Calculations on Au2 Nb3 Ti3 [R32] with PET-MAD-S 1.6 (machine-learned potential) yield a lowest q = 0 optical phonon frequency ν_opt (minus sign if imaginary) of 80.42 1/cm.